Computed values

Sc6AsS4 (Cmcm, #63) was studied in r²SCAN, where its D_calc equals 3.85 g/cm³, its energy relative to competing phases equals 12 meV per atom, its cohesive energy per atom equals 5.35 eV/atom and its density of states at the Fermi level equals 0.60 per eV per atom.

Within r2SCAN+rVV10, YCoSn (Pnma, #62) (no spin) is found to have a D_calc of 7.44 g/cm³, a cohesive energy per atom of 4.72 eV/atom and a density of states at the Fermi level of 0.622 per eV per atom.

BiIrSe (P2_13, #198) was studied in r²SCAN, where its D_calc equals 12.49 g/cm³, its energy relative to competing phases equals -73 meV per atom and its cohesive energy per atom equals 4.29 eV/atom. Experiment gives it a density of 12.82 g/cm³ (pyrite type, 298 K, ordered, X-ray density).

L10 NiCu (P4/mmm) was studied in r²SCAN, where its D_calc equals 9.32 g/cm³, its energy relative to competing phases equals 80 meV per atom, its cohesive energy per atom equals 4.19 eV/atom and its density of states at the Fermi level equals 0.92 per eV per atom.

Within r2SCAN+rVV10, ZrCoIn (P-62m, #189) is found to have a D_calc of 8.37 g/cm³, an energy relative to competing phases of 58 meV per atom, a cohesive energy per atom of 4.86 eV/atom and a density of states at the Fermi level of 0.67 per eV per atom.

Mg8FeIr7F48 (R-3, #148) was studied in r²SCAN, where its D_calc equals 5.22 g/cm³, its energy relative to competing phases equals 7 meV per atom, its cohesive energy per atom equals 4.26 eV/atom and its density of states at the Fermi level equals 0.34 per eV per atom.

ScSbTe3 (R3m, #160) was studied in r2SCAN+rVV10, where its D_calc equals 5.86 g/cm³, its energy relative to competing phases equals 18 meV per atom and its cohesive energy per atom equals 3.67 eV/atom.

HfFe6Ga6 (Immm, #71) was studied in r²SCAN, where its D_calc equals 8.60 g/cm³, its energy relative to competing phases equals -34 meV per atom, its cohesive energy per atom equals 4.20 eV/atom and its density of states at the Fermi level equals 0.37 per eV per atom.

Within r²SCAN, FeNi15Sb4 (P2_1/m, #11) is found to have a D_calc of 9.67 g/cm³, an energy relative to competing phases of 49 meV per atom, a cohesive energy per atom of 4.31 eV/atom and a density of states at the Fermi level of 0.71 per eV per atom.

YAu (Cmcm, #63) was studied in r²SCAN, where its D_calc equals 9.98 g/cm³, its energy relative to competing phases equals -92 meV per atom, its cohesive energy per atom equals 4.73 eV/atom and its density of states at the Fermi level equals 0.71 per eV per atom.

wurtzite InN (P63mc) (no spin) was studied in r2SCAN+rVV10, where its D_calc equals 6.92 g/cm³ and its cohesive energy per atom equals 3.87 eV/atom. As measured, InN (P63mc) has a cohesive energy of 3.86 eV per atom (heats of formation). As measured, InN (wurtzite, P63mc) has a density of 6.916 g/cm³ (X-ray density).

Ag8Bi7TiF32 (I4/mmm) was studied in r2SCAN0, where its D_calc equals 7.03 g/cm³ and its energy relative to competing phases equals 60 meV per atom.

Ta2V2C3 (C2/m, #12) was studied in r²SCAN, where its D_calc equals 10.51 g/cm³, its energy relative to competing phases equals 2 meV per atom, its cohesive energy per atom equals 7.55 eV/atom and its density of states at the Fermi level equals 0.50 per eV per atom.

Within r²SCAN, Hf2ZrC2 (R-3m, #166) is found to have a D_calc of 10.32 g/cm³, an energy relative to competing phases of 46 meV per atom, a cohesive energy per atom of 7.63 eV/atom and a density of states at the Fermi level of 0.49 per eV per atom.

Within r²SCAN, InRh2S4 (Fd-3m, #227) is found to have a D_calc of 5.43 g/cm³, an energy relative to competing phases of 54 meV per atom, a cohesive energy per atom of 4.20 eV/atom and a density of states at the Fermi level of 0.50 per eV per atom.

Fe4Ni5 (I4/mmm, #139) was studied in r²SCAN, where its D_calc equals 8.54 g/cm³, its energy relative to competing phases equals 30 meV per atom, its cohesive energy per atom equals 4.73 eV/atom and its density of states at the Fermi level equals 0.98 per eV per atom.

β1-Cu3Al (Fm-3m, #225) was studied in r²SCAN, where its D_calc equals 7.50 g/cm³, its energy relative to competing phases equals 18 meV per atom, its cohesive energy per atom equals 4.00 eV/atom and its density of states at the Fermi level equals 0.26 per eV per atom.

Within r²SCAN, PdAg (P4/nmm) is found to have a D_calc of 11.13 g/cm³, an energy relative to competing phases of 25 meV per atom, a cohesive energy per atom of 3.54 eV/atom and a density of states at the Fermi level of 0.47 per eV per atom.

Ca23Ge4TeO32 (Amm2, #38) was studied in r²SCAN, where its D_calc equals 3.66 g/cm³, its energy relative to competing phases equals 122 meV per atom and its cohesive energy per atom equals 5.44 eV/atom.

Sn7RuW8O32 (C2, #5) was studied in r²SCAN, where its D_calc equals 7.37 g/cm³, its energy relative to competing phases equals 89 meV per atom and its cohesive energy per atom equals 5.78 eV/atom.

Pb3Fe10SnO20 (C2/m, #12) was studied in r2SCAN+U, where its D_calc equals 5.70 g/cm³ and its energy relative to competing phases equals 46 meV per atom.

ZrMnPt6 (Fm-3m) was studied in r²SCAN, where its D_calc equals 17.42 g/cm³ and its cohesive energy per atom equals 6.16 eV/atom.

Cs5Hg19 (I4/m) was studied in r2SCAN+rVV10, where its D_calc equals 9.83 g/cm³, its energy relative to competing phases equals -7 meV per atom, its cohesive energy per atom equals 1.00 eV/atom and its density of states at the Fermi level equals 0.34 per eV per atom.

Mg3ScO4 (Pm-3m, #221) was studied in r²SCAN, where its D_calc equals 3.77 g/cm³, its energy relative to competing phases equals 230 meV per atom, its cohesive energy per atom equals 5.40 eV/atom and its density of states at the Fermi level equals 0.26 per eV per atom.

Within r2SCAN+rVV10, CdZnS2 (P-4m2, #115) is found to have a D_calc of 4.56 g/cm³, an energy relative to competing phases of 18 meV per atom and a cohesive energy per atom of 3.14 eV/atom.

Within r2SCAN+rVV10, hexagonal GeSb4Te7 (P-3m1) is found to have a D_calc of 6.35 g/cm³, an energy relative to competing phases of 2 meV per atom and a cohesive energy per atom of 2.85 eV/atom. As measured, GeSb4Te7 (P-3m1) has a density of 6.503 g/cm³ (trigonal, calculated from lattice parameters).

Within r2SCAN+rVV10, SnS (P21/m) is found to have a D_calc of 5.17 g/cm³ and a cohesive energy per atom of 3.78 eV/atom. In experiments on SnS (Pnma), the cohesive energy is 682 kJ/mol (heats of formation). In experiments on SnS (orthorhombic, Pnma), the density is 5.22 g/cm³ (298 K).

Within r²SCAN, beta-Rb2CO3 (Pnma, #62) is found to have a D_calc of 3.45 g/cm³, an energy relative to competing phases of -282 meV per atom and a cohesive energy per atom of 4.80 eV/atom. As measured, Rb2CO3 (P21/c) has a density of 3.47 g/cm³.

Within r²SCAN, ScTiN2 (P4/mmm, #123) is found to have a D_calc of 4.85 g/cm³, a cohesive energy per atom of 6.60 eV/atom and a density of states at the Fermi level of 0.28 per eV per atom.

Be15Ge16BiP32 (P-4, #81) was studied in HSE, where its D_calc equals 3.63 g/cm³ and its energy relative to competing phases equals 57 meV per atom.

Within r2SCAN+rVV10, RbCu3S2 (C2/m, #12) is found to have a D_calc of 5.18 g/cm³, an energy relative to competing phases of 18 meV per atom and a cohesive energy per atom of 3.80 eV/atom.

SnP2O6 (Pbca) was studied in r2SCAN+rVV10, where its D_calc equals 3.41 g/cm³, its energy relative to competing phases equals 23 meV per atom and its cohesive energy per atom equals 5.22 eV/atom. Experimentally, SnP2O6 (amorphous) has a density of 3.38 g/cm³ (296 K).